Relaxed structures from a DFT study of Pb on Mg's site in MgO (Fm-3m)

They can include metastable forms and reference structures, such as a clean host or a free molecule. Learned potentials proposed many of the starting structures, and made any amorphous part.

A periodic cell (Mg79O80Pb), relaxed in HSE06:
160
Lattice="4.2038 8.4076 -8.4076 8.4076 8.4076 4.2038 8.4076 -8.4076 4.2038" pbc="T T T"
Mg 4.203 6.316 -6.298
O 6.306 6.309 -6.306
Mg 6.306 8.408 -6.306
Mg 8.413 4.204 -4.278
Mg 12.609 0.01 -4.191
O 8.411 2.079 -4.232
Mg 10.511 2.101 -4.212
O 12.611 2.104 -4.198
Mg 4.197 4.204 -4.214
O 6.288 4.204 -4.231
O 10.536 4.204 -4.23
O 4.21 6.303 -4.204
Mg 6.31 6.306 -4.213
O 8.411 6.328 -4.232
Mg 10.511 6.306 -4.212
O 12.611 6.303 -4.198
O 6.31 8.403 -4.204
Mg 8.41 8.418 -4.216
O 10.509 8.408 -4.204
Mg 12.609 8.397 -4.191
O 8.408 10.512 -4.21
Mg 10.508 10.509 -4.195
O 12.608 10.487 -4.175
O 10.483 12.611 -4.178
O 12.608 14.736 -4.176
Mg 12.606 12.611 -4.129
O 8.41 4.204 -2.328
O 8.409 -0.029 -2.125
Mg 10.51 -0.01 -2.101
O 12.612 0.005 -2.097
O 2.098 2.105 -2.103
Mg 4.195 2.101 -2.103
O 6.31 2.104 -2.099
Mg 8.409 2.056 -2.146
O 10.507 2.104 -2.098
Mg 12.621 2.102 -2.098
O 14.713 2.099 -2.102
O 4.178 4.204 -2.128
Mg 6.263 4.204 -2.147
Mg 10.555 4.204 -2.144
O 12.639 4.204 -2.12
Mg 14.713 4.204 -2.102
O 16.788 4.204 -2.084
O 6.31 6.303 -2.099
O 10.507 6.303 -2.098
Mg 12.621 6.306 -2.098
O 14.713 6.309 -2.102
Mg 8.409 6.351 -2.146
O 8.409 8.437 -2.125
Mg 10.51 8.417 -2.101
O 12.612 8.403 -2.097
Mg 14.713 8.408 -2.102
Mg 8.407 10.518 -2.11
O 10.509 10.513 -2.098
Mg 12.611 10.499 -2.094
O 14.713 10.506 -2.102
Mg 10.498 12.611 -2.096
O 12.605 12.611 -2.092
Mg 14.713 12.611 -2.102
Mg 6.297 -2.11 0
O 8.408 -2.118 0
Mg 10.518 -2.11 0
Mg 8.408 -0.077 0
O 2.097 -0.005 0
Mg 4.191 -0.01 -0.002
O 6.283 -0.029 -0.001
O 10.533 -0.029 0.001
Mg 12.624 -0.01 0.003
O 8.408 1.874 0
Mg 2.094 2.092 0
O 4.176 2.079 -0.003
Mg 6.261 2.056 -0.001
Mg 10.554 2.056 0.001
O 12.64 2.079 0.003
Mg 14.721 2.092 0
Mg 4.129 4.204 -0.005
O 6.079 4.204 -0.002
Pb 8.407 4.204 0
O 10.736 4.204 0.002
Mg 12.686 4.204 0.005
O 14.723 4.204 0.006
Mg 16.805 4.204 0.007
O 12.64 6.328 0.003
Mg 14.721 6.316 0
O 16.815 6.303 -0.006
Mg 18.916 6.306 0.009
Mg 6.262 6.351 -0.001
Mg 10.554 6.351 0.001
O 8.408 6.534 0
O 10.533 8.437 0.001
Mg 12.624 8.418 0.003
O 14.718 8.412 0
Mg 16.818 8.397 -0.013
O 18.917 8.408 0
Mg 8.408 8.485 0
Mg 10.518 10.518 0
O 12.618 10.512 0
Mg 14.717 10.509 -0.009
Mg 6.317 -4.204 2.096
O 8.414 -4.204 2.098
Mg 10.504 -4.204 2.09
Mg 4.204 -2.092 2.094
O 6.307 -2.105 2.098
Mg 8.408 -2.11 2.11
O 10.506 -2.105 2.101
Mg 12.603 -2.101 2.1
O 4.203 0.005 2.097
Mg 6.305 -0.01 2.101
O 8.407 -0.029 2.125
Mg 10.509 -0.01 2.102
O 12.611 0 2.102
Mg 14.714 0.01 2.101
Mg 4.194 2.102 2.098
O 6.308 2.104 2.098
Mg 8.406 2.057 2.146
O 10.505 2.104 2.099
Mg 12.62 2.101 2.103
O 14.717 2.106 2.103
Mg 6.261 4.204 2.144
Mg 10.552 4.204 2.147
O 12.637 4.204 2.128
Mg 14.719 4.204 2.114
O 16.809 4.204 2.106
O 6.308 6.303 2.098
O 10.505 6.303 2.099
Mg 12.62 6.306 2.103
O 14.717 6.302 2.103
Mg 16.815 6.298 2.093
O 18.916 6.302 2.106
Mg 8.406 6.351 2.146
O 8.407 8.437 2.125
Mg 10.509 8.417 2.102
O 12.611 8.408 2.102
Mg 14.714 8.398 2.101
O 8.405 4.204 2.329
Mg 8.418 -4.204 4.197
O 10.5 -4.204 4.198
Mg 10.502 -2.092 4.203
O 12.583 -2.079 4.201
O 10.505 0.005 4.204
Mg 12.599 0.01 4.201
O 14.69 0.029 4.203
Mg 10.506 2.102 4.213
O 12.605 2.104 4.204
Mg 14.705 2.11 4.204
O 16.815 2.118 4.204
O 10.528 4.204 4.232
Mg 12.618 4.204 4.215
O 14.717 4.204 4.21
Mg 16.815 4.204 4.204
O 18.913 4.204 4.198
Mg 10.506 6.306 4.213
O 12.605 6.303 4.204
Mg 12.602 -2.102 6.302
O 12.611 -0.005 6.301
Mg 14.713 0.01 6.305
Mg 12.612 2.092 6.298
O 14.714 2.105 6.302
Mg 16.815 2.11 6.314
O 12.618 4.204 6.296

A periodic cell (Mg79O80Pb, charge +1, net moment 1 μB), relaxed in HSE06:
160
Lattice="4.2038 8.4076 -8.4076 8.4076 8.4076 4.2038 8.4076 -8.4076 4.2038" pbc="T T T"
Mg 4.203 6.312 -6.299
O 6.306 6.308 -6.306
Mg 6.306 8.408 -6.306
Mg 8.395 10.506 -6.305
Mg 8.411 4.204 -4.265
Mg 12.61 0.012 -4.19
O 8.41 2.092 -4.22
Mg 10.514 2.099 -4.215
O 12.609 2.104 -4.199
Mg 4.193 4.204 -4.216
O 6.299 4.204 -4.22
O 10.521 4.204 -4.219
O 4.209 6.303 -4.202
Mg 6.305 6.309 -4.216
O 8.41 6.316 -4.22
Mg 10.514 6.309 -4.215
O 12.609 6.303 -4.199
O 6.31 8.404 -4.203
Mg 8.409 8.42 -4.217
O 10.509 8.408 -4.204
Mg 12.61 8.396 -4.19
O 8.409 10.512 -4.209
Mg 10.505 10.507 -4.192
O 12.609 10.499 -4.187
O 10.498 12.611 -4.189
O 12.609 14.724 -4.187
Mg 12.608 12.611 -4.142
Mg 8.409 2.042 -2.161
Mg 6.248 4.204 -2.161
O 8.409 4.204 -2.239
Mg 10.569 4.204 -2.16
Mg 8.409 6.366 -2.161
O 8.409 -0.017 -2.112
Mg 10.513 -0.013 -2.104
O 12.61 0.004 -2.097
O 2.099 2.104 -2.102
Mg 4.192 2.099 -2.106
O 6.315 2.109 -2.094
O 10.502 2.109 -2.093
Mg 12.624 2.099 -2.102
O 14.713 2.1 -2.102
O 4.189 4.204 -2.114
O 12.627 4.204 -2.108
Mg 14.713 4.204 -2.102
O 16.799 4.204 -2.095
O 6.315 6.298 -2.094
O 10.502 6.298 -2.093
Mg 12.624 6.309 -2.102
O 14.713 6.308 -2.102
Mg 16.803 6.309 -2.102
O 8.409 8.425 -2.112
Mg 10.513 8.42 -2.104
O 12.61 8.404 -2.097
Mg 14.713 8.408 -2.102
Mg 8.407 10.518 -2.106
O 10.509 10.512 -2.099
Mg 12.611 10.503 -2.095
O 14.713 10.508 -2.102
Mg 10.501 12.611 -2.095
O 12.608 12.611 -2.095
Mg 14.713 12.611 -2.102
Mg 6.301 -2.11 0
O 8.408 -2.113 0
Mg 10.514 -2.11 0
Mg 8.408 -0.064 0
O 2.097 -0.004 -0.001
Mg 4.19 -0.012 -0.001
O 6.295 -0.017 -0.001
O 10.52 -0.017 0.001
Mg 12.625 -0.012 0.001
Mg 6.247 2.042 -0.001
O 8.408 1.964 0
Mg 10.568 2.042 0.001
Mg 2.095 2.096 0
O 4.187 2.092 -0.002
O 12.628 2.092 0.002
Mg 14.72 2.096 0.001
Mg 4.142 4.204 -0.004
O 6.169 4.204 -0.001
Pb 8.408 4.204 0
O 10.646 4.204 0.001
Mg 12.673 4.204 0.004
O 14.72 4.204 0.003
Mg 16.803 4.204 0.011
O 12.628 6.316 0.002
Mg 14.72 6.312 0.001
O 16.817 6.303 -0.005
Mg 18.913 6.309 0.012
Mg 6.247 6.366 -0.001
O 8.408 6.444 0
Mg 10.568 6.366 0.001
O 10.52 8.425 0.001
Mg 12.625 8.42 0.001
O 14.718 8.411 0.001
Mg 16.816 8.396 -0.013
O 18.917 8.408 0
Mg 8.408 8.471 0
Mg 10.514 10.518 0
O 12.616 10.512 0.002
Mg 14.713 10.506 -0.012
O 10.508 12.611 -0.003
Mg 6.315 -4.204 2.096
O 8.41 -4.204 2.1
Mg 10.503 -4.204 2.093
Mg 4.204 -2.096 2.095
O 6.306 -2.104 2.099
Mg 8.408 -2.11 2.106
O 10.507 -2.104 2.102
Mg 12.6 -2.099 2.098
O 4.205 0.004 2.098
Mg 6.302 -0.013 2.104
O 8.406 -0.017 2.112
Mg 10.511 -0.013 2.106
O 12.611 0 2.102
Mg 14.711 0.013 2.098
O 6.313 2.109 2.093
O 10.501 2.109 2.094
Mg 12.623 2.099 2.106
O 14.716 2.104 2.102
O 12.626 4.204 2.114
Mg 14.72 4.204 2.111
O 16.812 4.204 2.104
O 6.313 6.298 2.093
O 10.501 6.298 2.094
Mg 12.623 6.309 2.106
O 14.716 6.303 2.102
Mg 16.815 6.297 2.098
O 18.917 6.303 2.104
O 8.406 8.425 2.112
Mg 10.511 8.42 2.106
O 12.611 8.408 2.102
Mg 14.711 8.395 2.098
Mg 8.407 2.042 2.161
Mg 6.246 4.204 2.16
O 8.406 4.204 2.239
Mg 10.567 4.204 2.162
Mg 8.407 6.366 2.161
Mg 8.42 -4.204 4.193
O 10.502 -4.204 4.201
Mg 10.502 -2.096 4.203
O 12.595 -2.092 4.202
O 10.505 0.004 4.203
Mg 12.598 0.012 4.203
O 14.703 0.017 4.203
Mg 10.51 2.099 4.216
O 12.606 2.104 4.202
Mg 14.709 2.11 4.204
O 16.815 2.113 4.204
O 10.516 4.204 4.22
Mg 12.622 4.204 4.216
O 14.715 4.204 4.207
Mg 16.815 4.204 4.204
Mg 10.51 6.309 4.216
O 12.606 6.303 4.202
O 12.612 -0.004 6.301
Mg 14.71 0.013 6.308
Mg 12.612 2.096 6.299
O 14.713 2.104 6.303
Mg 16.815 2.11 6.31
O 12.614 4.204 6.299

A periodic cell (Mg79O80Pb, charge +2), relaxed in HSE06:
160
Lattice="4.2038 8.4076 -8.4076 8.4076 8.4076 4.2038 8.4076 -8.4076 4.2038" pbc="T T T"
Mg 6.307 8.336 -6.376
O 8.409 4.202 -6.304
Mg 4.2 6.291 -6.312
O 6.307 6.299 -6.303
O 8.394 8.42 -6.291
O 8.408 2.102 -4.203
Mg 10.496 2.102 -4.215
Mg 4.202 4.194 -4.204
O 6.306 4.194 -4.204
Mg 8.41 4.193 -4.203
O 10.514 4.201 -4.199
Mg 6.306 6.241 -4.204
O 4.207 6.299 -4.205
O 8.405 6.299 -4.202
Mg 10.524 6.292 -4.203
Mg 8.478 8.336 -4.203
O 6.306 8.379 -4.204
O 10.516 8.41 -4.202
O 8.435 10.509 -4.203
Mg 10.572 10.509 -4.201
O 10.516 12.609 -4.202
Mg 12.542 2.102 -2.172
Mg 14.714 4.275 -2.172
Mg 6.305 0.01 -2.1
O 8.405 0.001 -2.101
Mg 10.495 -0.005 -2.108
O 12.626 0.013 -2.088
O 2.102 2.102 -2.111
Mg 4.211 2.102 -2.111
O 6.304 2.102 -2.101
Mg 8.399 2.102 -2.108
O 10.505 2.102 -2.098
O 14.714 2.102 -2.129
O 4.202 4.202 -2.104
Mg 6.305 4.194 -2.1
O 8.405 4.202 -2.101
Mg 10.495 4.208 -2.108
O 12.626 4.191 -2.088
O 16.801 4.191 -2.087
O 6.304 6.299 -2.105
Mg 8.411 6.291 -2.096
O 10.51 6.306 -2.102
Mg 12.608 6.321 -2.108
O 14.715 6.312 -2.099
O 8.393 8.42 -2.116
Mg 10.524 8.403 -2.096
O 12.614 8.409 -2.103
Mg 14.714 8.418 -2.104
O 16.817 8.409 -2.1
O 10.514 10.509 -2.106
Mg 12.62 10.51 -2.095
O 14.714 10.51 -2.103
Mg 16.809 10.51 -2.093
Mg 10.524 12.616 -2.096
O 12.614 12.61 -2.103
Mg 14.714 12.601 -2.104
Mg 6.305 8.336 -2.031
Mg 8.477 10.51 -2.032
Mg 2.104 2.102 -0.062
Mg 6.305 -2.088 0.014
O 8.402 -2.105 -0.002
Mg 10.495 -2.116 -0.001
Mg 12.541 -0.072 -0.001
O 2.103 0.003 -0.006
Mg 4.21 -0.005 -0.014
O 6.301 0.003 0.005
Mg 8.399 -0.004 0
O 10.503 0.002 -0.002
O 4.2 2.102 -0.005
Mg 6.317 2.102 -0.014
O 8.399 2.102 0
Mg 10.447 2.102 -0.003
O 12.584 2.102 -0.001
Pb 14.713 2.102 0
Mg 4.21 4.208 -0.014
O 6.301 4.201 0.005
Mg 8.399 4.207 0
O 10.503 4.201 -0.002
O 14.713 4.232 0
Mg 12.541 4.276 -0.001
Mg 16.886 4.275 0.001
Mg 6.305 6.292 0.014
O 8.402 6.308 -0.002
Mg 10.495 6.319 -0.001
O 12.614 6.313 -0.002
O 16.812 6.312 0.002
Mg 18.931 6.319 0.001
Mg 14.713 6.37 0
Mg 8.411 8.402 0.014
O 10.505 8.41 -0.005
Mg 12.609 8.418 -0.001
O 14.713 8.417 0
Mg 16.817 8.418 0.001
O 18.922 8.41 0.005
Mg 10.523 10.509 0.012
O 12.611 10.51 -0.001
Mg 14.713 10.51 0
O 10.505 12.609 -0.005
Mg 4.274 2.102 2.032
Mg 6.305 -4.2 2.11
O 8.408 -4.203 2.102
Mg 10.51 -4.2 2.094
Mg 4.21 -2.117 2.098
O 6.303 -2.099 2.107
Mg 8.408 -2.102 2.102
O 10.512 -2.099 2.097
Mg 12.606 -2.117 2.105
Mg 6.32 -0.005 2.099
O 8.408 -0.001 2.102
Mg 10.496 -0.006 2.105
O 12.625 0.013 2.087
O 6.31 2.102 2.108
Mg 8.408 2.102 2.102
O 10.505 2.102 2.095
O 14.713 2.102 2.129
Mg 6.32 4.209 2.099
O 8.408 4.204 2.102
Mg 10.496 4.209 2.105
O 12.625 4.191 2.087
O 16.801 4.191 2.088
O 6.303 6.303 2.107
Mg 8.408 6.306 2.102
O 10.512 6.303 2.097
Mg 12.605 6.321 2.105
O 14.712 6.312 2.099
Mg 16.819 6.321 2.108
O 18.917 6.306 2.102
O 8.408 8.407 2.102
Mg 10.51 8.404 2.094
O 12.61 8.409 2.1
Mg 12.541 2.102 2.171
Mg 14.713 4.275 2.172
O 8.414 -6.306 4.199
Mg 8.405 -4.198 4.19
O 10.511 -4.206 4.198
O 8.413 -2.105 4.206
Mg 10.51 -2.088 4.189
O 12.611 -2.102 4.204
Mg 8.416 -0.004 4.204
O 10.514 0.002 4.199
Mg 12.605 -0.005 4.218
O 14.712 0.003 4.21
O 8.416 2.102 4.204
Mg 10.498 2.102 4.217
O 12.615 2.102 4.208
O 16.809 2.102 4.208
Mg 8.416 4.207 4.204
O 10.514 4.201 4.199
Mg 12.605 4.208 4.218
O 14.712 4.201 4.21
Mg 16.818 4.209 4.218
O 8.413 6.309 4.206
Mg 10.51 6.292 4.189
O 12.611 6.306 4.204
Mg 8.405 8.402 4.19
Mg 14.711 2.102 4.266
Mg 12.617 -2.087 6.302
Mg 14.713 -0.004 6.314
O 14.713 2.102 6.314
Mg 16.815 2.102 6.306

A periodic cell (Mg79O80Pb, charge +2), relaxed in HSE06:
160
Lattice="4.2038 8.4076 -8.4076 8.4076 8.4076 4.2038 8.4076 -8.4076 4.2038" pbc="T T T"
Mg 4.203 6.309 -6.298
O 6.306 6.306 -6.306
Mg 6.306 8.407 -6.306
Mg 8.394 10.504 -6.303
Mg 8.41 4.203 -4.266
Mg 12.611 0.013 -4.19
O 8.409 2.104 -4.211
Mg 10.516 2.097 -4.219
O 12.607 2.104 -4.2
O 2.103 4.203 -4.203
Mg 4.19 4.203 -4.216
O 6.312 4.203 -4.209
O 10.506 4.203 -4.209
O 4.209 6.303 -4.2
Mg 6.302 6.311 -4.218
O 8.409 6.303 -4.211
Mg 10.516 6.31 -4.219
O 12.607 6.303 -4.2
O 6.311 8.404 -4.202
Mg 8.408 8.421 -4.219
O 10.509 8.407 -4.204
Mg 12.611 8.393 -4.19
O 8.412 10.511 -4.209
Mg 10.503 10.504 -4.19
O 12.61 10.512 -4.198
O 10.513 12.611 -4.2
O 12.61 14.71 -4.198
Mg 12.609 12.611 -4.143
Mg 8.409 2.03 -2.173
Mg 6.236 4.203 -2.173
Mg 10.58 4.203 -2.172
Mg 8.408 6.377 -2.173
O 8.409 -0.007 -2.1
Mg 10.515 -0.015 -2.106
O 12.609 0.002 -2.098
O 2.1 2.103 -2.101
Mg 4.19 2.097 -2.109
O 6.32 2.114 -2.089
O 10.496 2.114 -2.088
Mg 12.625 2.096 -2.106
O 14.713 2.101 -2.103
O 4.199 4.203 -2.099
O 8.408 4.203 -2.129
O 12.616 4.203 -2.096
Mg 14.713 4.203 -2.103
O 6.32 6.293 -2.089
O 10.496 6.292 -2.088
Mg 12.625 6.311 -2.106
O 14.713 6.306 -2.103
Mg 16.801 6.311 -2.099
O 8.409 8.414 -2.1
Mg 10.515 8.422 -2.106
O 12.609 8.404 -2.097
Mg 14.713 8.407 -2.102
Mg 8.408 10.519 -2.105
O 10.511 10.51 -2.101
Mg 12.611 10.505 -2.094
O 14.713 10.508 -2.103
Mg 10.503 12.611 -2.094
O 12.611 12.611 -2.094
Mg 14.713 12.611 -2.103
Mg 6.304 -2.113 -0.001
O 8.408 -2.112 -0.001
Mg 10.511 -2.113 0
Mg 8.408 -0.065 -0.001
O 2.097 -0.003 -0.003
Mg 4.189 -0.014 -0.001
O 6.308 -0.007 -0.002
O 10.507 -0.008 0.001
Mg 12.626 -0.014 0
Mg 6.235 2.03 -0.001
Mg 10.58 2.03 0
Mg 2.094 2.098 -0.001
O 4.197 2.104 -0.002
O 8.408 2.073 -0.001
O 12.618 2.104 0.001
Mg 14.722 2.098 0
Mg 4.142 4.203 -0.003
O 6.278 4.203 -0.001
Pb 8.408 4.203 0
O 10.537 4.203 0
Mg 12.673 4.203 0.002
O 14.722 4.203 -0.001
Mg 16.803 4.203 0.013
O 8.408 6.333 -0.001
O 12.618 6.303 0.001
Mg 14.722 6.309 0
O 16.82 6.303 -0.005
Mg 18.911 6.31 0.014
Mg 6.235 6.377 -0.002
Mg 10.58 6.377 0
O 10.507 8.414 0.001
Mg 12.626 8.421 0
O 14.718 8.41 0.002
Mg 16.816 8.393 -0.015
O 18.917 8.407 -0.001
Mg 8.408 8.472 -0.001
Mg 10.511 10.519 0
O 12.616 10.511 0.004
Mg 14.71 10.503 -0.015
Mg 6.312 -4.204 2.092
O 8.406 -4.204 2.102
Mg 10.501 -4.204 2.094
Mg 4.204 -2.099 2.093
O 6.304 -2.104 2.099
Mg 8.407 -2.113 2.103
O 10.507 -2.104 2.103
Mg 12.597 -2.098 2.095
O 4.206 0.002 2.096
Mg 6.3 -0.015 2.105
O 8.406 -0.007 2.098
Mg 10.513 -0.015 2.107
O 12.611 0 2.101
Mg 14.71 0.015 2.095
O 6.319 2.114 2.087
O 10.495 2.114 2.088
Mg 12.626 2.097 2.107
O 14.715 2.103 2.1
O 8.407 4.203 2.128
O 12.616 4.203 2.098
Mg 14.722 4.203 2.108
O 16.816 4.203 2.1
O 6.319 6.292 2.087
O 10.495 6.292 2.088
Mg 12.626 6.31 2.107
O 14.715 6.304 2.1
Mg 16.816 6.295 2.099
O 18.918 6.304 2.103
O 8.406 8.414 2.098
Mg 10.513 8.422 2.107
O 12.611 8.407 2.101
Mg 14.71 8.392 2.095
Mg 8.407 2.03 2.172
Mg 6.235 4.203 2.171
Mg 10.579 4.203 2.172
Mg 8.407 6.377 2.172
Mg 8.419 -4.204 4.19
O 10.501 -4.204 4.203
Mg 10.501 -2.099 4.203
O 12.605 -2.105 4.202
O 10.504 0.002 4.201
Mg 12.597 0.013 4.203
O 14.716 0.006 4.202
Mg 10.513 2.096 4.217
O 12.607 2.104 4.198
Mg 14.711 2.112 4.203
O 16.815 2.111 4.203
O 10.503 4.203 4.208
Mg 12.625 4.203 4.215
O 14.712 4.203 4.202
Mg 16.815 4.203 4.203
Mg 10.513 6.311 4.217
O 12.607 6.303 4.198
O 12.607 -4.204 6.299
O 12.614 -0.003 6.3
Mg 14.707 0.015 6.309
Mg 12.612 2.098 6.297
O 14.712 2.103 6.303
Mg 16.815 2.112 6.307
O 12.611 4.203 6.296

A periodic cell (Mg79O80Pb, charge +1, net moment 1 μB), relaxed in HSE06:
160
Lattice="4.2038 8.4076 -8.4076 8.4076 8.4076 4.2038 8.4076 -8.4076 4.2038" pbc="T T T"
Mg 4.203 6.311 -6.299
O 6.306 6.307 -6.306
Mg 6.306 8.407 -6.306
Mg 8.395 10.506 -6.306
Mg 8.411 4.203 -4.266
Mg 12.61 0.012 -4.191
O 8.41 2.091 -4.221
Mg 10.514 2.099 -4.216
O 12.609 2.104 -4.199
Mg 4.193 4.203 -4.216
O 6.299 4.203 -4.22
O 10.521 4.203 -4.219
O 4.209 6.303 -4.203
Mg 6.305 6.308 -4.217
O 8.41 6.315 -4.221
Mg 10.514 6.308 -4.216
O 12.609 6.303 -4.199
O 6.31 8.403 -4.204
Mg 8.409 8.419 -4.218
O 10.509 8.407 -4.204
Mg 12.61 8.395 -4.191
O 8.409 10.511 -4.209
Mg 10.505 10.506 -4.193
O 12.609 10.499 -4.188
O 10.498 12.611 -4.189
O 12.609 14.723 -4.188
Mg 12.608 12.611 -4.143
Mg 8.409 2.041 -2.161
Mg 6.248 4.203 -2.162
O 8.409 4.203 -2.239
Mg 10.569 4.203 -2.16
Mg 8.409 6.365 -2.161
O 8.409 -0.018 -2.113
Mg 10.513 -0.013 -2.104
O 12.61 0.003 -2.098
O 2.099 2.104 -2.103
Mg 4.192 2.099 -2.107
O 6.315 2.109 -2.095
O 10.502 2.109 -2.094
Mg 12.624 2.098 -2.103
O 14.713 2.099 -2.103
O 4.189 4.203 -2.114
O 12.627 4.203 -2.109
Mg 14.713 4.203 -2.103
O 16.799 4.203 -2.096
O 6.315 6.298 -2.095
O 10.502 6.298 -2.094
Mg 12.624 6.308 -2.103
O 14.713 6.307 -2.103
Mg 16.803 6.308 -2.102
O 8.409 8.424 -2.113
Mg 10.513 8.42 -2.104
O 12.61 8.404 -2.098
Mg 14.713 8.407 -2.103
Mg 8.407 10.517 -2.107
O 10.509 10.511 -2.1
Mg 12.611 10.503 -2.095
O 14.713 10.507 -2.103
Mg 10.5 12.611 -2.096
O 12.608 12.611 -2.095
Mg 14.713 12.611 -2.102
Mg 6.301 -2.111 0
O 8.408 -2.113 -0.001
Mg 10.514 -2.111 -0.001
Mg 8.408 -0.064 -0.001
O 2.097 -0.004 -0.002
Mg 4.19 -0.013 -0.002
O 6.295 -0.018 -0.002
O 10.52 -0.018 0.001
Mg 12.625 -0.013 0
Mg 6.247 2.041 -0.002
O 8.408 1.964 -0.001
Mg 10.568 2.041 0
Mg 2.095 2.095 -0.001
O 4.187 2.091 -0.003
O 12.628 2.091 0.002
Mg 14.72 2.095 0
Mg 4.142 4.203 -0.004
O 6.169 4.203 -0.002
Pb 8.408 4.203 -0.001
O 10.646 4.203 0.001
Mg 12.673 4.203 0.003
O 14.72 4.203 0.002
Mg 16.803 4.203 0.01
O 12.628 6.316 0.002
Mg 14.72 6.311 0
O 16.817 6.303 -0.006
Mg 18.913 6.308 0.011
Mg 6.247 6.365 -0.002
O 8.407 6.443 -0.001
Mg 10.568 6.365 0
O 10.52 8.425 0.001
Mg 12.625 8.419 0.001
O 14.718 8.411 0
Mg 16.816 8.395 -0.014
O 18.917 8.407 -0.001
Mg 8.408 8.471 -0.001
Mg 10.514 10.517 -0.001
O 12.616 10.511 0.001
Mg 14.713 10.506 -0.013
O 10.508 12.611 -0.004
Mg 6.315 -4.204 2.095
O 8.41 -4.204 2.1
Mg 10.503 -4.204 2.092
Mg 4.204 -2.096 2.094
O 6.306 -2.105 2.099
Mg 8.408 -2.111 2.106
O 10.507 -2.105 2.101
Mg 12.6 -2.099 2.097
O 4.205 0.003 2.097
Mg 6.302 -0.013 2.103
O 8.406 -0.018 2.112
Mg 10.511 -0.013 2.105
O 12.611 0 2.101
Mg 14.711 0.012 2.098
O 6.313 2.109 2.092
O 10.501 2.109 2.094
Mg 12.623 2.099 2.106
O 14.716 2.104 2.101
O 12.626 4.203 2.113
Mg 14.72 4.203 2.11
O 16.812 4.203 2.103
O 6.313 6.298 2.092
O 10.501 6.298 2.094
Mg 12.623 6.308 2.106
O 14.716 6.303 2.101
Mg 16.815 6.297 2.097
O 18.917 6.303 2.104
O 8.406 8.424 2.112
Mg 10.511 8.42 2.105
O 12.611 8.407 2.101
Mg 14.711 8.395 2.098
Mg 8.407 2.041 2.16
Mg 6.246 4.203 2.159
O 8.406 4.203 2.238
Mg 10.567 4.203 2.161
Mg 8.407 6.365 2.16
Mg 8.42 -4.204 4.193
O 10.502 -4.204 4.2
Mg 10.502 -2.096 4.203
O 12.595 -2.092 4.201
O 10.505 0.003 4.202
Mg 12.598 0.012 4.202
O 14.703 0.017 4.202
Mg 10.51 2.098 4.215
O 12.606 2.104 4.201
Mg 14.709 2.11 4.203
O 16.815 2.112 4.203
O 10.516 4.203 4.219
Mg 12.622 4.203 4.215
O 14.715 4.203 4.206
Mg 16.815 4.203 4.203
Mg 10.51 6.308 4.215
O 12.606 6.303 4.201
O 12.612 -0.004 6.301
Mg 14.71 0.012 6.307
Mg 12.612 2.095 6.298
O 14.713 2.104 6.303
Mg 16.815 2.11 6.309
O 12.614 4.203 6.298
